First-principles data

When TiIrAl2 (Cmmm) is calculated with PET-OMat-S (machine-learned potential), the highest Γ-point phonon frequency of the simulation cell is 354.1 cm⁻¹.

We ran DFT-r2SCAN on TaNb3As2P2 (Cm) and found that its highest Γ-point phonon frequency of the simulation cell is 384.1 cm⁻¹ and its ΔH_mix relative to Nb2AsP (Cm) and Ta2AsP (Cm) is -0.417 meV/atom.